When cubic LaCoO3 in Pm-3m (at 1.5 GPa) is calculated with DFT (r2SCAN), the density of states within about 0.2 eV of the Fermi level is 0.737 states/eV per atom, the spin polarisation near the Fermi level is -78.00 % and the largest spin moment on one atom is 1.339 μB.
We ran DFT (PBEsol) on Co1 Fe1 in P6̄m2, No. 187 and found that its density of states within about 0.2 eV of the Fermi level is 1.738 states/eV per atom and its mean Fermi velocity is 2.543 10⁵ m/s.